First-principles data

formula	symmetry	theory	volume [Å³ per atom]
CaBi2ZrO6	R-3	DFT (PBEsol)	15.1